formula  space group  functional  energy of mixing from Ag5SbS4 and Ag5PS4 in the Cmc21 structure [meV/atom]
monoclinic Ag10PS8Sb  Cm  GGA-PBEsol  2.729